{"formula": "Cd₂InPS₂", "sg": "Cmc2₁", "case": "temperature: 300", "xc": "Boltzmann equation in PET-MAD, on a structure that the potential relaxed and DFT didn't", "MLIP-BTE ⟨κ_lat⟩ at 300 K [W m-1 K-1]": 10.68, "highest principal lattice thermal conductivity at 300 K from the Peierls–Boltzmann equation with a machine-learned force field [W m-1 K-1]": 12.45, "LTC in the most thermally resistive direction at 300 K from the phonon Boltzmann equation with MLIP force constants [W m-1 K-1]": 8.69, "lattice thermal conductivity anisotropy ratio κ_max/κ_min at 300 K (BTE, machine-learned potential)": 1.43, "directionally averaged lattice thermal conductivity κ_L of the isotopically pure crystal at 300 K from the phonon BTE with an ML potential [W m-1 K-1]": 10.96, "average phonon broadening relative to mode frequency at 300 K from the BTE with a machine-learning force field [%]": 0.80}
{"formula": "Ca₃Zn₄ON₄", "sg": "R3̄m", "xc": "r2SCAN meta-GGA", "compression modulus [GPa]": 131}